Cu [Fm-3m], free-standing 0.83 nm thick (111) film, 4 atomic layers, 300 K, current along [10-1]
functional: RPBE on rescaled r²SCAN geometries
remark: not checked against measurements
ballistic conductance per width: 12.8 G₀/nm
ballistic conductance per cross-sectional area: 1.16 ×10¹⁵ S/m²
ratio to the bulk's ballistic conductance per area: 1.04
ratio to the bulk's conductivity (at the same constant relaxation time): 0.982